## K2Li2O7P2 (C2/c, no. 15)
r2SCAN shifted to the HSE06 gap results
refractive index at long wavelengths: 1.54
electronic permittivity: 2.38
refractive index at 589 nm: 1.55
birefringence at long wavelengths: 0.024
birefringence at 589 nm: 0.024
Abbe number: 83